DFT results

Crystal & Symmetry & Method & Result \\
\hline
Y$_{4}$C$_{7}$ & P2$_{1}$/c, No. 14 & HSE06 with spin–orbit coupling & effective mass of holes m$_{h}$ along the highest-mass direction 2.3 m_e; valence-band density-of-states effective mass 0.60 m_e; effective density of states at the valence band edge at 300 K 1.2e+19 per cm³ \\
PuMgBe$_{2}$H$_{8}$ & P$\bar{3}$, No. 147 & r2SCAN meta-GGA & EFG tensor eigenvalue V$_{zz}$ for Mg -1.35 ×10²¹ V/m²; Mg quadrupolar asymmetry parameter η$_{Q}$ 0.10; magnitude of the Mg quadrupole coupling constant 6.48 MHz; highest nuclear quadrupole resonance frequency of magnesium 1.94 MHz; EFG tensor eigenvalue V$_{zz}$ for Be 0.07 ×10²¹ V/m²; Be quadrupolar asymmetry parameter η$_{Q}$ 0.42 \\
Li3US4 & P2/c & r2SCAN shifted to the HSE06 gap & 589 nm refractive index along an indicatrix axis inclined at 5° to a 2.51; n (E ∥ b, λ = 589 nm) 2.64; refractive index (589 nm, nearly ⊥ ab plane) 2.68 \\
BaCrO4 & Cmcm & r2SCAN meta-GGA & Pugh ratio (K/G) 3.07; longitudinal wave velocity 4.02 km s⁻¹; transverse sound velocity 1.91 km s⁻¹; average sound speed v$_{avg}$ 2.15 km s⁻¹; Debye temperature (Θ$_{D}$) 245 K; minimum lattice thermal conductivity κ$_{min}$ 0.64 W m⁻¹ K⁻¹ \\
Mg$_{6}$PtIn$_{2}$ & P$\bar{6}$2m, No. 189 & r2SCAN meta-GGA & spectral reflectance R(λ) at 450 nm 74 %; spectral reflectance R(λ) at 550 nm 75 %; spectral reflectance R(λ) at 633 nm 77 %; spectral reflectance R(λ) at 650 nm 77 % \\
CsNiRhBr$_{6}$ & P312, No. 149 & r2SCAN+U+rVV10 & saturation magnetization 0.078 T \\
La2IrPdSi4 & Amm2 & r2SCAN meta-GGA & La 5d PDOS at E$_{F}$ (states/eV/La atom) 0.54; La 4f PDOS at E$_{F}$ (states/eV/La atom) 0.085; Ir 5d PDOS at E$_{F}$ (states/eV/Ir atom) 0.37; Pd 4d PDOS at E$_{F}$ (states/eV/Pd atom) 0.19; Si 3p PDOS at E$_{F}$ (states/eV/Si atom) 0.29 \\
HfTaV$_{4}$ & F$\bar{4}$3m, No. 216 & r2SCAN meta-GGA & DOS at E$_{F}$ 1.48 per eV per atom \\